Compound	Case	Theory	Remark	Result
bond scission of adsorbed Ni(PF$_{3}$)$_{3}$ that gives Ni(PF$_{3}$)$_{2}$* and PF$_{3}$* on the Al-terminated (100) surface of NiAl	-	rev-vdW-DF2	this method puts whole depositions too far uphill	ΔE$_{rxn}$ (species adsorbed separately) -2.35 eV
the reaction Si3H8* → SiH3SiH2SiH2* + H* on Si-terminated NbSi2(10-12) precovered with 3.9 N(CH3)2 per nm²	1.53 nm² cell	RPBE//rev-vdW-DF2	not checked against measurements; an adsorbed state may be short-lived; it may split as it lands; the layer rearranges into a higher form than its reference, and a lower one may exist; an adsorbate has partly split	ΔE$_{rxn}$ (species adsorbed separately) 0.59 eV
decomposition of Al(CH$_{3}$O)(CH$_{3}$)* to Al(CH$_{3}$O)* + CH$_{3}$* on D0₂₃-structured (I4/mmm) ZrAl$_{3}$(110) with Al termination	-	optB88-vdW//rev-vdW-DF2	this method puts whole depositions too far uphill	ΔE$_{rxn}$ (species adsorbed separately) 0.78 eV
reaction SiH3Cl* → SiH3* + Cl* on Si-terminated tetragonal MoSi2(112) precovered with 3.6 (Cp) per nm²	slab area 1.65 × 10⁻¹⁴ cm² per cell	optB88-vdW//rev-vdW-DF2	not checked against measurements; the layer rearranges into a higher form than its reference, and a lower one may exist; the search may have missed a lower arrangement of the layer	ΔE$_{rxn}$ (species adsorbed separately) -0.22 eV
the reaction CH3N* → CH2N* + H* on Ni/Si-terminated NiSi(010) (axes b < a < c)	-	r2SCAN+rVV10//rev-vdW-DF2	not checked against measurements	ΔE$_{rxn}$ (species adsorbed separately) 0.34 eV
Al(CH$_{3}$)$_{3}$Cl* → Al(CH$_{3}$)$_{2}$Cl* + CH$_{3}$* on Ni(111)	-	rev-vdW-DF2	this method puts whole depositions too far uphill; a bond is so stretched that an adsorbate may be little more than its pieces; a pose with a barely broken bond is lower	ΔE$_{rxn}$ (species adsorbed separately) -0.33 eV
CH$_{3}$OH* → CH$_{3}$O* + H* on Ir(211) already carrying 1.8 × 10¹⁴ CH$_{2}$CHCH$_{2}$/cm²	slab area 1.09 × 10⁻¹⁴ cm² per cell	rev-vdW-DF2	not checked against measurements	ΔE$_{rxn}$ (species adsorbed separately) -0.77 eV
bare Ge(100)-p(2×2), buckled-dimer reconstruction	reaction SiH3* → SiH2* + H* (further dissociation; following SiH3(NiPr2) → SiH3* + NiPr2*; the grafted Si is bonded to one Ge of the surface), slab model with a 1.28 nm² lateral cell	RPBE//r2SCAN+rVV10	not checked against measurements	E$_{rxn}$ to the product, at the best site located 0.04 eV